compound & space group & system & method & lowest optical phonon at the zone centre (negative if imaginary) [cm⁻¹] \\
\hline
L11 PtCu & R-3m, rhombohedral & +2% biaxial strain parallel to (0001) & DFT-r2SCAN & 118.1 \\
CsO3Br & R3m, rhombohedral & - & DFT-PBEsol & 72.43 \\